First-principles data

Q: What does scalar-relativistic r2SCAN give for the C–Pd pair (neutral atoms, isolated) (energy: CM frame, scattering: classical, potential: repulsive part, state: lowest found) (remark: not checked against measurements)?
A: The momentum-transfer cross section (at 100 eV) is 2.33 Å², the momentum-transfer cross section (at 300 eV) is 1.44 Å², the momentum-transfer cross section (at 1000 eV) is 0.707 Å² and the momentum-transfer cross section (at 3000 eV) is 0.310 Å².

Q: What does RPBE//rev-vdW-DF2 give for the H-transfer step from adsorbed HCOOH to the Cu(111) surface, HCOOH* → HCOO* + H* (remark: the reactant is unbound in this method, so this means little)?
A: The activation barrier from the adsorbed reactant is 0.73 eV.

Q: What does PBEsol ΔSCF on r2SCAN+rVV10 geometries give for an Al atom (in C4H10AlO; bonded to O and C, and to 2 Ru of the surface) of reacted AlMe2(OiPr) (split into C4H10AlO (on Ru) and CH3 (on Ru)) on bare Ru(0001) (coverage 0.99 per nm²) (remark: not checked against measurements; other products may be lower)?
A: The core-level Al 2p3/2 binding-energy shift (relative to Al bonded to O and 2 C in gaseous AlMe2(OiPr), after adding the adsorbate-free surface's work function) is -1.66 eV.

Q: What does a collision-limit estimate on PBE0-D3(BJ) give for the gas-phase reaction Zr(NMe2)3(SMe) → Zr(NMe2)3 + SMe (remark: not checked against measurements)?
A: The log10 of an upper bound on the high-pressure rate constant in s⁻¹ (200 °C) is -21.8, the log10 of an upper bound on the high-pressure rate constant in s⁻¹ (300 °C) is -14.7 and the log10 of an upper bound on the high-pressure rate constant in s⁻¹ (400 °C) is -9.8.

Q: What does HSE06//r2SCAN+rVV10 give for the reaction OH(surface) + 1/2 Br2(g) → Br(surface) + 1/2 O2(g) + 1/2 H2(g) on a-HfO2, initial OH density 6.7 nm⁻², OH → Br exchange 0.8 nm⁻² (1.20 nm² surface cell) (remark: not checked against measurements; one patch of a glass that a learned potential made)?
A: The mean reaction energy (from zero up to this coverage) is 1.31 eV.

Task: estimate the CCSD(T) with measured sublimation enthalpies and rev-vdW-DF2's formation energy of the solid result for the reaction 2 RuCp2(g) + 3 SiH4(g) → Ru2Si3(s) + 2 CpH(g) + 5 C2H4(g).
Answer: reaction enthalpy at 298 K -3.05 eV

Task: estimate the transition-state theory on rev-vdW-DF2//r2SCAN+rVV10 result for the reaction [C2H3O2]* + Ru(chd)(CO)3 → [C2H3O2]Ru(chd)(CO)2* + CO (Ru(chd)(CO)3 = tricarbonyl(1,3-cyclohexadiene)ruthenium) at a full inhibitor layer of acetic acid (bound by AcOH + OH* → C2H3O2* + H2O; 3.4 per nm²), less one molecule per cell, on OH-terminated amorphous SiO2 (4.1 OH nm⁻²) (1.45 nm² slab cell, gas phase at 10 Pa) (remark: not checked against measurements; from a constrained structure, not a true saddle; one patch of a glass that a learned potential made; the slab has a lower form; with estimated vibrations).
Answer: log10 of the net rate per site in s⁻¹, ignoring competing reactions (150 °C) -14.5, log10 of the net rate per site in s⁻¹, ignoring competing reactions (250 °C) -11.7 and log10 of the net rate per site in s⁻¹, ignoring competing reactions (350 °C) -9.8

Task: estimate the harmonic transition-state theory on optB88-vdW//rev-vdW-DF2 result for H abstraction from adsorbed AlH3(N(CH3)3), giving AlH2(N(CH3)3)* + H*, on W(110) (remark: the same calculation in rev-vdW-DF2 missed its lab check on barriers; it probably has a faster way to split).
Answer: log10 of the forward rate constant in s⁻¹ (200 °C) 12.2, log10 of the forward rate constant in s⁻¹ (300 °C) 12.4, log10 of the forward rate constant in s⁻¹ (400 °C) 12.5, log10 of the backward rate constant in s⁻¹ (300 °C, per site at unit coverages) 11.3 and log10 of the reaction probability per collision from the gas (300 °C) 0.0

Task: estimate the HSE06 (partly with r2SCAN force constants) + T-matrix and Boltzmann transport result for Ni_Al in corundum (Al2O3) (defect charge +1, concentration 1e20 cm⁻³, carrier-phonon scattering not included) (remark: the same calculation in r2SCAN missed its lab check on dopants that give free carriers; the defect's scattering is probably a little low).
Answer: mean phonon-defect scattering rate (2 THz) 0.21 ns⁻¹, mean phonon-defect scattering rate (3 THz) 1.2 ns⁻¹, mean phonon-defect scattering rate (4 THz) 4.5 ns⁻¹, mean phonon-defect scattering rate (6 THz) 36 ns⁻¹, mean phonon-defect scattering rate (8 THz) 59 ns⁻¹ and mean phonon-defect scattering rate (12 THz) 68 ns⁻¹

Q: What does PBEsol ΔSCF on r2SCAN+rVV10 geometries give for a surface N atom (bonded to H and 3 Al; level with the adsorbate-free surface's top heavy atom) beside reacted acetic acid (split into C2H3O2 (on Al) and H (on N)) on bare AlN(10-10) surface (surface concentration Γ = 1.08 nm⁻²) (remark: its lab check passed, but had no case like this; other products may be lower)?
A: The core-level N 1s binding energy (from the vacuum level of the adsorbate-free surface, calibrated to one measured line) is 402.66 eV and the core-level N 1s binding-energy shift (relative to the substrate's own line) is 1.31 eV.

Q: What does ωB97X-D3(BJ) give for gaseous SiCl4(NHMe2)⁻ (doublet, anion of: tetrachloro(dimethylamine)silicon)?
A: The largest Cl-Si-N angle is 175 degrees.

Task: estimate the HISS result for an O vacancy near the SiO2/4H-SiC(1-100) interface (4.6 Å into the amorphous SiO2 from interface 2, at a site bonded to 2 Si, Fermi level at the VBM of 4H-SiC, against O2 molecules) (remark: one site in one model; not converged with the cell's size; not checked against measurements).
Answer: formation energy (charge +2) 2.47 eV